According to DFT-HSE06, trigonal O6SSrZr (space group P312, no. 149) has a calculated direct gap Eg,dir of 4.125 eV.